Calculated properties

crystal; symmetry; system; method; remark; result
wurtzite gallium mononitride; -; Ga–B defect pair (Ga_i–B_Ga), in its lowest form at each charge; HSE06 hybrid DFT; not checked against measurements; "lowest principal value of the defect elastic dipole, q = +1, Fermi energy at the valence-band maximum (expansion positive) 11.7 eV; elastic dipole P_mid (intermediate eigenvalue, positive for outward expansion of the crystal), charge +1, EF = VBM 15.4 eV; largest elastic dipole eigenvalue at charge +1, Fermi energy at the valence-band maximum (positive if the lattice expands) 25.6 eV"
4H-carborundum; P63mc; Ti–F defect pair (Ti_Si–F_C), in its lowest form at each charge; DD-r2SCAN; not checked against measurements; "lowest principal value of the defect elastic dipole, q = +3, Fermi energy at the valence-band maximum (expansion positive) 0.2 eV; elastic dipole P_mid (intermediate eigenvalue, positive for outward expansion of the crystal), charge +3, EF = VBM 16.0 eV; largest elastic dipole eigenvalue at charge +3, Fermi energy at the valence-band maximum (positive if the lattice expands) 18.5 eV"
hafnium zirconate; Pc; Si–Al defect pair (Si_Hf–Al_Zr), an ordered alloy, in its lowest form at each charge; r2SCAN meta-GGA; not checked against measurements; "lowest principal value of the defect elastic dipole, q = -1, Fermi energy at the valence-band maximum (expansion positive) -19.6 eV; elastic dipole P_mid (intermediate eigenvalue, positive for outward expansion of the crystal), charge -1, EF = VBM -6.5 eV; largest elastic dipole eigenvalue at charge -1, Fermi energy at the valence-band maximum (positive if the lattice expands) 0.9 eV"
α-aluminum(III) oxide; -; Mg–C defect pair (Mg_Al–C_O), in its lowest form at each charge; DD-r2SCAN; "the supercell may bias an open shell's anisotropy; not checked against measurements"; "lowest principal value of the defect elastic dipole, q = -1, Fermi energy at the valence-band maximum (expansion positive) 10.0 eV; elastic dipole P_mid (intermediate eigenvalue, positive for outward expansion of the crystal), charge -1, EF = VBM 16.3 eV; largest elastic dipole eigenvalue at charge -1, Fermi energy at the valence-band maximum (positive if the lattice expands) 25.4 eV"
monoclinic zirconium(IV) oxide; P21/c; La–C defect pair (La_Zr–C_O), in its lowest form at each charge; DD-r2SCAN; "the supercell may bias an open shell's anisotropy; not checked against measurements"; "P_min (q = 0), lowest principal value of the elastic dipole tensor Pij (P > 0 for expansion) 16.3 eV; P2 (q = 0), elastic dipole tensor eigenvalue with P1 ≤ P2 ≤ P3 (positive for expansion) 23.7 eV; P1 in the 0 charge state (elastic dipole principal values ordered P1 ≥ P2 ≥ P3, positive for dilatation of the crystal) 31.7 eV"
boron nitride; F-43m; Be–Be defect pair (Be_B–Be_B), in its lowest form at each charge; r2SCAN meta-GGA; "the pair may not be bound; not checked against measurements"; "lowest principal value of the defect elastic dipole, q = -2, Fermi energy at the valence-band maximum (expansion positive) 13.0 eV; elastic dipole P_mid (intermediate eigenvalue, positive for outward expansion of the crystal), charge -2, EF = VBM 14.4 eV; largest elastic dipole eigenvalue at charge -2, Fermi energy at the valence-band maximum (positive if the lattice expands) 15.3 eV"
C; Fd-3m; N on C's site next to Sn on C's site, in its lowest form at each charge; r2SCAN meta-GGA; -; "lowest principal value of the defect elastic dipole, q = +1, Fermi energy at the valence-band maximum (expansion positive) 43.7 eV; elastic dipole P_mid (intermediate eigenvalue, positive for outward expansion of the crystal), charge +1, EF = VBM 48.2 eV; largest elastic dipole eigenvalue at charge +1, Fermi energy at the valence-band maximum (positive if the lattice expands) 48.2 eV"
m-hafnium(IV) oxide; -; Y–Sn defect pair (Y_Hf–Sn_Hf), in its lowest form at each charge; HSE06 hybrid DFT; "the supercell may bias an open shell's anisotropy; not checked against measurements"; "P_min (q = 0), lowest principal value of the elastic dipole tensor Pij (P > 0 for expansion) 6.5 eV; P2 (q = 0), elastic dipole tensor eigenvalue with P1 ≤ P2 ≤ P3 (positive for expansion) 13.2 eV; P1 in the 0 charge state (elastic dipole principal values ordered P1 ≥ P2 ≥ P3, positive for dilatation of the crystal) 16.3 eV"
hafnium(IV) silicate; I41/amd; Ti–La defect pair (Ti_Hf–La_Hf), in its lowest form at each charge; DD-r2SCAN; "the supercell may bias an open shell's anisotropy; not checked against measurements"; "P_min (q = 0), lowest principal value of the elastic dipole tensor Pij (P > 0 for expansion) 14.9 eV; P2 (q = 0), elastic dipole tensor eigenvalue with P1 ≤ P2 ≤ P3 (positive for expansion) 18.4 eV; P1 in the 0 charge state (elastic dipole principal values ordered P1 ≥ P2 ≥ P3, positive for dilatation of the crystal) 22.5 eV"
wurtzite beryllium monoxide; P63mc; F–B defect pair (F_O–B_Be), in its lowest form at each charge; HSE06 hybrid DFT; not checked against measurements; "lowest principal value of the defect elastic dipole, q = +1, Fermi energy at the valence-band maximum (expansion positive) -1.7 eV; elastic dipole P_mid (intermediate eigenvalue, positive for outward expansion of the crystal), charge +1, EF = VBM 2.1 eV; largest elastic dipole eigenvalue at charge +1, Fermi energy at the valence-band maximum (positive if the lattice expands) 12.3 eV"
magnesium monoxide; Fm-3m; vacancy–F defect pair (V_O–F_O), in the lowest form on its migration path; HSE06 hybrid DFT; "the pair may not be bound; not checked against measurements"; "lowest principal value of the defect elastic dipole, q = +3, Fermi energy at the valence-band maximum (expansion positive) 8.7 eV; elastic dipole P_mid (intermediate eigenvalue, positive for outward expansion of the crystal), charge +3, EF = VBM 11.6 eV; largest elastic dipole eigenvalue at charge +3, Fermi energy at the valence-band maximum (positive if the lattice expands) 11.6 eV"
cubic yttrium sesquioxide; -; Zr–F defect pair (Zr_Y–F_O), in its lowest form at each charge; HSE06 hybrid DFT; "the supercell may bias an open shell's anisotropy; not checked against measurements"; "lowest principal value of the defect elastic dipole, q = -1, Fermi energy at the valence-band maximum (expansion positive) 0.4 eV; elastic dipole P_mid (intermediate eigenvalue, positive for outward expansion of the crystal), charge -1, EF = VBM 3.0 eV; largest elastic dipole eigenvalue at charge -1, Fermi energy at the valence-band maximum (positive if the lattice expands) 7.3 eV"